Simulation summary

| Crystal | System | Method | Remark | Core-level N 1s binding-energy shift (relative to N bonded to 2 C and Sn in gaseous Sn(NMe2)4) [eV] |
|---|---|---|---|---|
| hydroxylated monoclinic HfO2(001), with 7.6 bridging OH per nm² | N atom (in C8H25N4Sn; bonded to H, 2 C and Sn; donating an H bond to O) of reacted Sn(NMe2)4 (turned into C8H25N4Sn (with H from the slab, on Hf and O)), coverage 0.95 per nm² | PBEsol ΔSCF on r²SCAN+rVV10 geometries | not checked against measurements; other products may be lower | 1.36 |